Simulation summary

r²SCAN run on CdAlSbSe in R3m, (112̄0) face, 6.5 Å film finished: computed band gap = 1.3 eV
HISS run on LiBaP in P6̄m2, (112̄0) face, 13.1 Å film finished: computed band gap = 1.3 eV
HSE06 run on Sr₃Zn₃Ga in P1̄, (001) face, 14.6 Å film finished: computed band gap = 0.0 eV
rVV10 run on O3-CoO₂, 2D form, 2 layers finished: computed band gap = 0.0 eV